At the DFT-HSE06 level, La incorporated on the Hf sublattice neighboring a Si antisite on the Hf site in HfSiO4 (hafnium orthosilicate) in I41/amd (charge -2, spin 1/2, about C1 symmetry, nucleus: O with 2 Si at 1.64 to 1.71 Å and 1 La at 2.46 Å, 1.71 Å from the atom with the most spin) shows an isotropic ¹⁷O hyperfine coupling a of -59.4 MHz, an axial ¹⁷O hyperfine coupling b (A∥ = a + 2b) of -5.92 MHz, a quadrupole coupling eQVzz/h of ¹⁷O of -6.06 MHz, a field-gradient asymmetry η of 0.06, a net spin on the atom (in its Voronoi cell) of 0.038 electrons and a net s spin on the atom (in its PAW sphere) of 0.006 electrons.
According to DFT-PBEsol, amorphous Ti30Si45O25 (melt-quenched) (remark: its elements have begun to separate, so it may depend on the cell's size; a learned potential made the glass) has a density of 3.66 g/cm³.